orthorhombic PtPdEu$_{2}$Ge$_{6}$ [Amm2]
functional: DFT-HSE06
heat of formation: -0.7 eV per atom